[PBE] InSbSeTe2, 2D slab: electron affinity = 4.88 eV
[HSE03] molybdenum(IV) sulfide, 2D slab, with the lattice vectors of MoSe2: electron affinity = 4.78 eV
[PBE] NbWReS6, 2D slab, under an in-plane biaxial strain of +1.2%: electron affinity = 4.59 eV
[PBEsol] tungsten telluride, 2D slab, uniaxial strain of +1.6% in the sheet plane, transverse to the shortest primitive vector, no Poisson relaxation: electron affinity = 3.66 eV
[WC] WSSe, 2D slab (remark: doubtful): electron affinity = 3.30 eV
[PBEsol] Ga6TeSe2S3, sheet, +1.6% uniaxial strain along a shortest lattice vector, other dimensions held (remark: doubtful): electron affinity = 4.31 eV
[PBEsol] diarsenic trisulfide, 2D slab, uniaxial strain εyy = -1%, y in-plane and ⊥ shortest lattice vector: electron affinity = 3.83 eV
[r2SCAN] InGaSe2, sheet (remark: doubtful): electron affinity = 4.37 eV
[PBE] tin(IV) selenide, 2D slab, under an in-plane biaxial strain of +1.2%: electron affinity = 5.32 eV
[revPBE] BiSbI6, sheet, +2% uniaxial strain along a shortest lattice vector: electron affinity = 4.09 eV
[r2SCAN+D3(BJ)] antimony tritelluride, 2D slab: electron affinity = 4.06 eV
[vdW-DF] Mg2SiSe6S, 2D slab: electron affinity = 4.66 eV
[PBEsol] PtSSe, 2D slab: electron affinity = 4.37 eV
[rSCAN] molybdenum(III) chloride, 2D slab (remark: not the ground state): electron affinity = 4.92 eV
[vdW-DF-cx] MoSSe, 2D slab, under an in-plane biaxial strain of +2% (remark: doubtful): electron affinity = 4.04 eV
[PBEsol] GeSb2SeTe3, 2D slab, uniaxial ε = +1% along the shortest lattice translation (remark: doubtful): electron affinity = 4.86 eV
[r2SCAN] TiBr3, sheet, +0.75% uniaxial strain along a shortest lattice vector: electron affinity = 5.06 eV
[rev-vdW-DF2] GeSc2Se4, sheet, -1.5% biaxial strain in its plane (remark: doubtful): electron affinity = 5.20 eV
[PBE+SOC] stannous oxide, 2D slab: electron affinity = 2.42 eV
[HSE06] Y2Te2S, 2D slab: electron affinity = 4.80 eV
[LDA] Sb4Se3Te3, 2D slab, under an in-plane biaxial strain of -3%: electron affinity = 4.49 eV
[HSE06@PBE] WSeTe, sheet, +1.2% biaxial strain in its plane: electron affinity = 3.44 eV
[r2SCAN] CrFeBr6, sheet: electron affinity = 5.89 eV
[HSE06@PBE] WMoSe4, 2D slab: electron affinity = 3.35 eV